Calculations on a substitutional Se impurity at the Sb site (SeSb) in Al2Ga2P3Sb in Pm (1 of 4 replaced) with r²SCAN yield a cell length a of 5.612 angstrom, a cell parameter along the b axis of 3.942 angstrom, a c-axis length of 7.941 angstrom, a ⟨d_NN⟩ (dopant site, 4-fold coordination) of 2.556 angstrom and a ΔV/V (per-atom volumes) of -1.460 %.
With HSE, we obtain for a substitutional Si impurity at the Li site (SiLi) (site 3 of 3) in Li7O6Ta in R3 (dopant: Si, 3.57%) a cell length a of 5.517 angstrom, a c-axis length of 14.74 angstrom and a ΔV/V (per-atom volumes) of 3.333 %.
With r²SCAN, we obtain for a substitutional Bi impurity at the Si site (BiSi) (site 4 of 4) in CoPd3Si4 in Pm (1 of 16 replaced) a cell length a of 5.543 angstrom, a cell parameter along the b axis of 3.419 angstrom, a c-axis length of 6.068 angstrom, a ⟨d_NN⟩ (dopant site, 8-fold coordination) of 2.707 angstrom and a ΔV/V (per-atom volumes) of 3.446 %.
Calculations on a substitutional Re impurity at the Ni site (ReNi) (site 1 of 2) in Ni4O8Sr in R-3m (1 of 8 replaced) with GGA-PBEsol yield a cell length a of 5.749 angstrom, a c-axis length of 17.46 angstrom, a ⟨d_NN⟩ (dopant site, 6-fold coordination) of 1.927 angstrom and a ΔV/V (per-atom volumes) of 2.640 %.
With r²SCAN, we obtain for a substitutional Mg impurity at the Sb site (MgSb) in permingeatite (Cu3SbSe4) (1 of 4 replaced) a cell length a of 5.631 angstrom, a c-axis length of 11.28 angstrom, a ⟨d_NN⟩ (dopant site, 4-fold coordination) of 2.549 angstrom and a ΔV/V (per-atom volumes) of -1.282 %.
With r²SCAN, we obtain for ordered Pd5Zn0.5Cd0.5 in P4/mmm a cell length a of 2.817 angstrom, a c-axis length of 11.47 angstrom, a density of 11.33 g/cm^3, an average nearest-neighbor distance ⟨d_NN⟩ of 2.748 angstrom, an average distance from Zn to its 12 nearest neighbors of 2.762 angstrom and an average distance from Cd to its 12 nearest neighbors of 2.762 angstrom.
Calculations on Bi substituting for Sb (site 2 of 2) in In4Sb3Se in I-42m (1 in 12) with r²SCAN yield a cell length a of 6.584 angstrom, a c-axis length of 13.03 angstrom, a ⟨d_NN⟩ (dopant site, 4-fold coordination) of 2.908 angstrom and a ΔV/V (per-atom volumes) of 0.573 %.
Calculations on C6Nb5Si2Ta3 in P3m1 with r²SCAN yield a cell length a of 3.191 angstrom and a c-axis length of 22.69 angstrom.